crystal; system; method; density of states within about 0.4 eV of the Fermi level [states/eV per atom]
filled skutterudite Co4SnSb12; Rh substitutional on Co (Rh_Co), 1 in 8; optB88-vdW; 0.383